DFT results

formula & symmetry & case & theory & remark & result \\
\hline
2H-SiC & - & gallium atom occupying a silicon lattice site (Ga(Si)), 1 in 18 & GGA-PBEsol & doubtful & net spin moment of the cell 0.115 μB; largest spin moment on one atom 0.009 μB \\
cubic Al2 Ir1 Mg1 & Fm-3m & silver atom occupying a magnesium lattice site (Ag(Mg)), 1 in 8 & LAK & - & density of states within about 0.4 eV of the Fermi level 0.250 states/eV per atom \\
MoSSe & P63mc & - & PBE+D3(BJ) & - & volume 18.4 Å³/atom \\
orthorhombic N5 Ti2 V1 Zr2(010) surface & Immm & 8.8 Å film & GGA-PBE & not the ground state & surface energy 1.24 J/m2 \\
trigonal Cd2 Hg1 S2 Te1(11-20) surface & P3m1 & 6.4 Å film & HSEsol & - & theoretical smallest direct gap 2.057 eV \\
monoclinic ordered Zr0.5Ti0.5Te2 & P2/m & 2D form, 1 layer & PBE+D3(BJ) & doubtful & density of states within about 0.2 eV of the Fermi level 0.346 states/eV per atom \\
trigonal Co1 Fe1 Ni1(11-20) surface & P3m1 & 6.0 Å film & GGA-PBE & - & net moment 1.72 μB/atom \\
rhombohedral Mg1 N2 Zr1 & R-3m & - & HSE06@PBE & - & theoretical band gap 2.21 eV \\